| formula | space group | system | functional | remark | result |
|---|---|---|---|---|---|
| ordered LaIr$_2$Ge$_{0.5}$Si$_{1.5}$ | P-4m2 | - | N12 | - | ΔH$_f$ -1.07 eV per atom |
| MnZnB | Cmmm | - | MACE-MPA-0 (machine-learned potential) | - | lowest ω$_{opt}$(Γ) (< 0 if imaginary) 40.58 cm-1 |
| La3Y2LuO9 | P3m1 | - | HSE06 hybrid DFT | - | atomic volume 14.8 A^3/atom |
| PtCo3 | Imm2 | - | DFT-LDA | - | ΔH$_f$ -0.01 eV per atom |
| YPtMn | Pmma | on the lattice of YNiMn | OFR2 | - | density of electronic states g(E) within roughly 0.2 eV on either side of the Fermi level 0.702 states/eV per atom |
| ZrTiZnGa | I-4m2 | - | r2SCAN meta-GGA | - | ΔH$_f$ -0.41 eV per atom |
| Lu$_2$Mo$_2$C$_3$ | C2/m | +1.5% biaxial strain parallel to (001) | r2SCAN meta-GGA | - | lattice parameter along the a axis 11.39 Å; cell parameter along the b axis 3.385 Å; length of lattice vector c 5.536 Å; density ρ 9.527 g/cm3; mean nearest-neighbour distance 2.146 Å; smallest first-neighbour distance of lutetium 2.344 Å |
| CsScH2P2O8 | P21/c | +4.5% uniaxial strain along [100], other dimensions held | DFT (PBEsol) | doubtful | directionally averaged hole effective mass (harmonic mean) 4.234 m₀ |
| B2 ruthenium monoaluminide | - | +1.5% [001]/[110] shear strain | HSE06 hybrid DFT | - | density of electronic states g(E) within roughly 0.2 eV on either side of the Fermi level 0.626 states/eV per atom; average Fermi velocity 6.742 10⁵ m/s; E$_{strained}$ − E$_{unstrained}$ 1.366 meV/atom; shear stress 2.174 GPa |
| beta-magnesium molybdate | C2/m | -1.5% biaxial strain parallel to (001) | DFT (PBEsol) | - | E$_{strained}$ − E$_{unstrained}$ 3.632 meV/atom; mean in-plane stress (negative in compression) -2.618 GPa |
| C14H4O12 | P-1 | - | HSE06+D3(BJ) | - | theoretical band gap 3.14 eV |
| LiLa2RuO6 | P21/c | - | MACE-MPA-0 (machine-learned potential) | - | ΔH$_f$ -2.60 eV per atom |